Calculated properties

## AlGaNAs (Pmm2)
PBE+D3 results
density of states within about 0.4 eV of the Fermi level: 0.154 states/eV per atom

## niobium molybdenum sulfide (NbMoS$_{4}$) (P$\bar{6}$m2, hexagonal)
DFT-LDA results
remark: doubtful
density of states within about 0.4 eV of the Fermi level: 0.359 states/eV per atom

## NbVAsP (Imm2, orthorhombic)
DFT (PBEsol) results
density of states within about 0.4 eV of the Fermi level: 0.365 states/eV per atom

## Pd3CoS2Te2 (P3m1)
r2SCAN meta-GGA results
remark: doubtful: the average over energy may be far from the value at the Fermi level itself, and can even change the other way
density of states within about 0.4 eV of the Fermi level: 0.599 states/eV per atom

## iron nickel boride (FeNiB$_{2}$) (Pmn2$_{1}$, orthorhombic)
DFT-LDA results
density of states within about 0.4 eV of the Fermi level: 0.487 states/eV per atom

## intermetallic CoNiTa$_{4}$ (P4/nmm, tetragonal), (2+2) SL
DFT (PBE) results
density of states within about 0.4 eV of the Fermi level: 1.232 states/eV per atom

## intermetallic CoPtAl$_{2}$ (P2$_{1}$, monoclinic)
DFT-LDA results
density of states within about 0.4 eV of the Fermi level: 0.690 states/eV per atom
largest spin moment on one atom: 0.001 μB

## ruthenium cobalt zinc germanide (RuCoZnGe) (F$\bar{4}$3m, cubic)
r2SCAN meta-GGA results
density of states within about 0.4 eV of the Fermi level: 0.390 states/eV per atom

## WGeSi (I4mm, tetragonal)
DFT-LDA results
density of states within about 0.4 eV of the Fermi level: 0.192 states/eV per atom

## AuCu3-type ThSn3 (Pm-3m)
SCAN results
density of states within about 0.4 eV of the Fermi level: 0.665 states/eV per atom

## titanium tantalum silicide (TiTaSi$_{4}$) (F222, orthorhombic)
r2SCAN meta-GGA results
density of states within about 0.4 eV of the Fermi level: 0.261 states/eV per atom

## strontium lanthanum palladium germanide (SrLaPd$_{4}$Ge$_{4}$) (P4/mmm, tetragonal), (1+1) SL
DFT (PBEsol) results
density of states within about 0.4 eV of the Fermi level: 0.592 states/eV per atom

## aluminum gallium antimonide (AlGaSb$_{2}$) (C222, orthorhombic)
r2SCAN meta-GGA results
density of states within about 0.4 eV of the Fermi level: 0.349 states/eV per atom

## Cd$_{2}$Mn$_{2}$AsPI$_{2}$ (P3m1, trigonal), (2+2) SL
DFT (PBE) results
remark: doubtful: differences from other cells or methods may come from unequal k-meshes, smearings or other settings
density of states within about 0.4 eV of the Fermi level: 0.455 states/eV per atom
spin polarisation near the Fermi level: -13.56 %
largest spin moment on one atom: 3.893 μB

## Hg$_{2}$Mn$_{6}$CN (P4/mmm, tetragonal)
SCAN results
density of states within about 0.4 eV of the Fermi level: 0.359 states/eV per atom
spin polarisation near the Fermi level: -24.82 %
largest spin moment on one atom: 3.587 μB

## face-centered cubic Pd
r2SCAN meta-GGA results
remark: doubtful
density of states within about 0.4 eV of the Fermi level: 1.551 states/eV per atom

## TiHfCN (C2/m, monoclinic), (1+1) SL
r²SCAN+rVV10 results
density of states within about 0.4 eV of the Fermi level: 0.291 states/eV per atom

## TiNbCo2Pt2Al2 (Pmmm), 2 + 2 superlattice
DFT (PBEsol) results
remark: doubtful: the average over energy may be far from the value at the Fermi level itself, and can even change the other way
density of states within about 0.4 eV of the Fermi level: 0.977 states/eV per atom

## intermetallic ZrTiTa$_{2}$W$_{2}$ (Pmma, orthorhombic), (1+1) SL
r2SCAN meta-GGA results
density of states within about 0.4 eV of the Fermi level: 0.697 states/eV per atom

## hafnium molybdenum nitride (HfMoN$_{2}$) (P$\bar{6}$m2, hexagonal)
DFT (PBE) results
density of states within about 0.4 eV of the Fermi level: 0.571 states/eV per atom

## TiVNbHfSi$_{8}$ (Amm2, orthorhombic), (2+2) SL
DFT (PBEsol) results
density of states within about 0.4 eV of the Fermi level: 0.460 states/eV per atom

## NbSiC$_{2}$ (P6$_{3}$mc, hexagonal)
rSCAN results
density of states within about 0.4 eV of the Fermi level: 0.375 states/eV per atom

## Y2MnNiO6 (P-3m1), 2 + 2 superlattice
DFT-LDA results
remark: doubtful: the k-mesh, or the interpolation on it, may be too coarse
density of states within about 0.4 eV of the Fermi level: 0.288 states/eV per atom
spin polarisation near the Fermi level: 11.10 %

## intermetallic YIrAl (Imma, orthorhombic)
DFT (PBEsol) results
density of states within about 0.4 eV of the Fermi level: 0.628 states/eV per atom

## alpha-Ti (P63/mmc)
SCAN results
density of states within about 0.4 eV of the Fermi level: 1.092 states/eV per atom

## intermetallic AuAgInSn (P2/m, monoclinic), (2+2) SL
LAK results
density of states within about 0.4 eV of the Fermi level: 0.328 states/eV per atom

## titanium zirconium nitride (TiZrN$_{2}$) (P$\bar{6}$m2, hexagonal)
DFT (PBE) results
density of states within about 0.4 eV of the Fermi level: 0.311 states/eV per atom

## HfZr3C2N2 (Cmmm), 1 + 1 superlattice
r2SCAN meta-GGA results
density of states within about 0.4 eV of the Fermi level: 0.238 states/eV per atom

## NbWGeSi3 (Cm)
DFT (PBEsol) results
density of states within about 0.4 eV of the Fermi level: 0.260 states/eV per atom

## Zr$_{2}$S$_{2}$TeSe (P3m1, trigonal)
optB88-vdW results
density of states within about 0.4 eV of the Fermi level: 0.184 states/eV per atom

## vanadium tin sulfide (VSnS$_{4}$) (P2/m, monoclinic)
r2SCAN meta-GGA results
density of states within about 0.4 eV of the Fermi level: 0.453 states/eV per atom
spin polarisation near the Fermi level: 69.48 %
largest spin moment on one atom: 1.197 μB

## Pd$_{2}$Co$_{2}$Si$_{3}$Ge (Pm, monoclinic)
DFT (PBE) results
density of states within about 0.4 eV of the Fermi level: 0.383 states/eV per atom